Calculated properties

formula & symmetry & method & direct optical absorption onset E_onset at 1 μm⁻¹ [eV] & calculated energy difference ΔE (absorption onset minus band gap) [eV] & direct optical absorption onset E_onset at 10 μm⁻¹ [eV] & 589 nm absorption coefficient due to k-conserving transitions [per μm] & ideal solar cell efficiency η (thickness L = 0.5 μm, direct absorption) [%] \\
\hline
C17H16ClNO2 & P-1, triclinic & r²SCAN+rVV10 shifted to the HSE06 gap & 3.67 & 0.04 & 3.92 & 0.00 & 0.6 \\